Computed values

crystal  case  functional  remark  shift of the vacuum level by the adsorbate (relative to the adsorbate-free surface) [eV]
bare, unpassivated (-111) surface of the monoclinic polymorph of HfO2  intact adsorbed N2H4, θ = 0.76 nm⁻²  r²SCAN on r²SCAN+rVV10 geometries  -  -0.97
amorphous InGaZnO4 with 6.9 OH per nm²  adsorbed product of the step O-H* + Hf(NMe2)4 → O-Hf(NMe2)3* + HNMe2, coverage 0.86 per nm²  r²SCAN on r²SCAN+rVV10 geometries  one small patch, and a learned potential made the glass; the surface is metastable, as it has a lower form; the product may have lower forms  -0.32
amorphous Al2O3 with 7.2 F per nm²  intact adsorbed NH3, coverage 0.90 per nm²  r²SCAN on r²SCAN+rVV10 geometries  one small patch, and a learned potential made the glass; the surface is metastable, as it has a lower form; a bond of the surface opens  -0.77
α-cristobalite SiO2(101) with 4.9 single silanols per nm²  adsorbed product of the step O-SiMe2(NMe2)* + HCOOH → O-SiMe2(O2CH)* + HNMe2 (earlier: SiMe2(NMe2)2 binds at O-H and loses NMe2 as HNMe2), coverage 0.61 per nm²  r²SCAN on r²SCAN+rVV10 geometries  the product may have lower forms  -0.60
clean GaN(10-10)  adsorbed product of the step SiMe3(NMe2) → SiMe3* + NMe2*, θ = 1.01 nm⁻²  r²SCAN on r²SCAN+rVV10 geometries  the product may have lower forms  -0.39
Si(100)-(2×1) with two H atoms per dimer, one at each end  adsorbed product of the step Si-H* + B2H6 → Si-B2H5* + H2, θ = 0.85 nm⁻²  r²SCAN on r²SCAN+rVV10 geometries  the product may have lower forms  -0.08
clean Cu2O(111)  reacted HCl (split into Cl (on Cu) and H (on O)), θ = 0.81 nm⁻²  r²SCAN on r²SCAN+rVV10 geometries  another termination may be more stable; the surface is metastable, as it has a lower form; includes a rearrangement of the slab; other products may be lower  0.09
β-Si3N4(0001) surface with 6.0 NH2 and 6.0 NH groups per nm²  adsorbed product of the step N-H* + SiMe2(NMe2)2 → N-SiMe(NMe2)2* + CH4, θ = 0.67 nm⁻²  r²SCAN on r²SCAN+rVV10 geometries  the product may have lower forms  0.13
hydroxylated (-111) surface of monoclinic ZrO2 with 4.5 bridging OH groups per nm²  reacted SiHCl3 (split into Cl2HSi (on O and Zr) and Cl (on Zr)), θ = 0.75 nm⁻²  r²SCAN on r²SCAN+rVV10 geometries  other products may be lower  0.90
Si0.5Ge0.5(100)-(2×1), with one H on each dimer atom  reacted NF3 (split into F2N (on Ge) and F (on Si)), coverage 0.82 per nm²  r²SCAN on r²SCAN+rVV10 geometries  one random arrangement of the alloy; other products may be lower  0.60
clean bixbyite In2O3(111) surface  reacted acetic acid (split into C2H3O2 (on In) and H (on O)), θ = 0.56 nm⁻²  r²SCAN on r²SCAN+rVV10 geometries  other products may be lower  -0.46
clean GaAs(110)  intact adsorbed acetic acid, θ = 0.74 nm⁻²  r²SCAN on r²SCAN+rVV10 geometries  -  -0.58
clean MgO(100)  intact adsorbed MeOH, θ = 0.71 nm⁻²  r²SCAN on r²SCAN+rVV10 geometries  -  -0.07
clean AlN(10-10)  reacted SiH2Cl2 (split into ClH2Si (on Al and N) and Cl (on Al)), θ = 1.08 nm⁻²  r²SCAN on r²SCAN+rVV10 geometries  other products may be lower  0.21